Simulation summary

formula	space group	system	functional	remark	result
trigonal ScLuF₆	P3̄m1	-	DFT-PBE	without LO-TO splitting	ω_max(Γ) 567 cm⁻¹
Co2NiCu2Al5	P4mm	+1.5% biaxial strain in the (001) plane, other dimensions held	DFT-PBEsol	doubtful	strain energy 5.703 meV/atom